Calculated properties

orthorhombic Bi₂SiO₅ [Cmc2₁, orthorhombic] by HSE06 with independent particles, at long wavelengths -> Δn(ω→0) (IPA on HSE06 bands) 0.064, independent-particle refractive index n(λ → ∞) from the HSE06 band structure 2.07
CaTi₄O₉ [P4/n, tetragonal] by r2SCAN+rVV10 -> shear modulus G 43 GPa, elastic modulus 96 GPa
KNdCdTe₃ [Cmcm, orthorhombic], (010) surface plane by r2SCAN meta-GGA (remark: 4f levels left out) -> ionization potential 3.90 eV
PbNbO₃ [Imma, orthorhombic], (121) surface plane by r2SCAN meta-GGA -> surface energy per unit area 0.71 J/m²